Computed values

Compound & Symmetry & Case & Method & Formation energy E_f [eV] \\
\hline
K2B2S7 & P-1 & neutral S vacancy (site 2 of 4), 44-atom cell, from the pure elements & DFT (r2SCAN) & 0.9 \\